DFT results

formula; system; functional; remark; Mo 3d5/2 core-electron binding energy (CEBE) from E_F on a scale anchored to one measured line [eV]; binding energy offset of the molybdenum 3d5/2 photoemission peak from the substrate's own peak [eV]; initial-state component of the Mo 3d5/2 binding energy shift with respect to the substrate line [eV]; core-hole screening contribution to the Mo 3d5/2 BE shift relative to the substrate signal [eV]
bare Mo(110) slab; "surface Mo atom (bonded to 10 Mo, and to Al of the adsorbate; 0.1 Å below the adsorbate-free surface's top heavy atom; one of 2 alike) beside the adsorbed product of the step AlMe3 → AlMe2* + Me*, surface coverage 0.89 nm⁻²"; r²SCAN ΔSCF on r²SCAN+rVV10 geometries; "its lab check passed, but had no case like this; the product may have lower forms"; 227.49; -0.40; -0.32; -0.08